Computed values

La3YAl4O12 (space group Im-3m, no. 229), under 12 GPa
functional: DFT-PBEsol
unit cell dimension a: 7.369 Å
crystal density: 6.685 g/cm3
mean nearest-neighbor separation: 1.994 Å
min. O–1NN distance: 1.842 Å
maximum distance from O to its first-shell neighbors: 1.842 Å
volume strain ε_V: -4.990 %

NbNiSi (space group F-43m, no. 216), under 3 GPa
functional: DFT (LDA)
unit cell dimension a: 5.541 Å
crystal density: 7.015 g/cm3
mean nearest-neighbor separation: 2.399 Å
min. Nb–1NN distance: 2.399 Å
maximum distance from Nb to its first-shell neighbors: 2.399 Å
volume strain ε_V: -1.438 %

W2MoO9 (space group P-3m1), +2.4% biaxial strain in the (0001) plane
functional: DFT-PBE
unit cell dimension a: 5.544 Å
c lattice constant: 6.448 Å
crystal density: 5.879 g/cm3
mean nearest-neighbor separation: 1.926 Å
min. W–1NN distance: 1.930 Å
maximum distance from W to its first-shell neighbors: 1.930 Å

Ba2NF (space group P-3m1, no. 164), (0001) in-plane biaxial strain of +3%
functional: DFT-PBE
unit cell dimension a: 4.034 Å
c lattice constant: 6.890 Å
crystal density: 5.262 g/cm3
mean nearest-neighbor separation: 2.843 Å
min. F–1NN distance: 3.017 Å
maximum distance from F to its first-shell neighbors: 3.017 Å

ordered NaTa0.5Nb0.5O3 (space group R-3, no. 148), under uniaxial strain of -1% in the [0001] direction
functional: DFT-PBE
unit cell dimension a: 5.563 Å
c lattice constant: 13.58 Å
crystal density: 5.690 g/cm3
mean nearest-neighbor separation: 2.083 Å
min. Ta–1NN distance: 1.994 Å
maximum distance from Ta to its first-shell neighbors: 1.994 Å

PdAu4Cu3Sn4 (space group C2/m, no. 12), under uniaxial strain of -0.8% in the [010] direction
functional: DFT-PBE
unit cell dimension a: 5.891 Å
unit cell dimension b: 13.08 Å
c lattice constant: 5.903 Å
crystal density: 11.40 g/cm3
mean nearest-neighbor separation: 2.722 Å
min. Cu–1NN distance: 2.675 Å

ordered Mg0.5Zn0.5WO4 (space group P2, no. 3)
functional: DFT-PBEsol
unit cell dimension a: 4.683 Å
unit cell dimension b: 5.698 Å
c lattice constant: 4.930 Å
crystal density: 7.389 g/cm3
mean nearest-neighbor separation: 1.881 Å
conventional unit-cell parameter β: 90.50 °

Co3Al (space group P-3m1, no. 164), under uniaxial strain of -3% in the [11-20] direction
functional: DFT-PBE
unit cell dimension a: 2.596 Å
c lattice constant: 7.973 Å
crystal density: 7.430 g/cm3
mean nearest-neighbor separation: 2.468 Å
min. Al–1NN distance: 2.507 Å
maximum distance from Al to its first-shell neighbors: 2.596 Å

AgCuS2 (space group P21/c, no. 14), (001) in-plane biaxial strain of +1.5%
functional: DFT-PBE
unit cell dimension a: 5.682 Å
unit cell dimension b: 4.805 Å
c lattice constant: 6.007 Å
crystal density: 4.893 g/cm3
mean nearest-neighbor separation: 2.321 Å
min. S–1NN distance: 2.275 Å

Ni4AgZn5 (space group P4/mmm, no. 123), under uniaxial strain of +1.5% in the [110] direction
functional: DFT-PBE
unit cell dimension a: 2.765 Å
c lattice constant: 16.89 Å
crystal density: 8.611 g/cm3
mean nearest-neighbor separation: 2.534 Å
min. Ag–1NN distance: 2.765 Å
maximum distance from Ag to its first-shell neighbors: 2.864 Å

LaMnPS (space group P4/nmm, no. 129), under 12 GPa
functional: DFT-PBEsol
unit cell dimension a: 3.683 Å
c lattice constant: 9.693 Å
crystal density: 6.488 g/cm3
mean nearest-neighbor separation: 2.492 Å
min. La–1NN distance: 2.854 Å
maximum distance from La to its first-shell neighbors: 3.240 Å

SnSi2 (space group P3m1, no. 156), (0001) in-plane biaxial strain of -3.6%
functional: DFT-PBE
unit cell dimension a: 3.952 Å
c lattice constant: 21.13 Å
crystal density: 4.065 g/cm3
mean nearest-neighbor separation: 2.454 Å
min. Si–1NN distance: 2.364 Å
maximum distance from Si to its first-shell neighbors: 2.625 Å

W2MoS3Se3 (space group Cm, no. 8), (001) in-plane biaxial strain of +0.75%
functional: PBE+D3(BJ)
unit cell dimension a: 16.84 Å
unit cell dimension b: 3.241 Å
c lattice constant: 6.478 Å
crystal density: 7.808 g/cm3
mean nearest-neighbor separation: 2.451 Å
min. S–1NN distance: 2.408 Å

Al3PAs2 (space group P3m1), at 3 GPa
functional: DFT-PBEsol
unit cell dimension a: 3.919 Å
c lattice constant: 9.602 Å
crystal density: 3.403 g/cm3
mean nearest-neighbor separation: 2.384 Å
min. As–1NN distance: 2.413 Å
maximum distance from As to its first-shell neighbors: 2.428 Å

Dy2Fe5Ge8 (space group P-3m1, no. 164)
functional: DFT-PBE
unit cell dimension a: 4.027 Å
c lattice constant: 16.73 Å

ordered In0.5Al0.5N (space group P3m1, no. 156), under uniaxial strain of +3% in the [0001] direction
functional: DFT-PBEsol
unit cell dimension a: 3.290 Å
c lattice constant: 11.18 Å
crystal density: 5.384 g/cm3
mean nearest-neighbor separation: 1.989 Å
min. Al–1NN distance: 1.893 Å
maximum distance from Al to its first-shell neighbors: 1.989 Å